First-principles data

Q: What does r²SCAN give for CuFe2O2F4 in P42/mnm?
A: The volume is 10.9 Å³ per atom.

Q: What does optB86b-vdW give for Au4PbSrS4 in C2?
A: The volume is 24.0 Å³ per atom.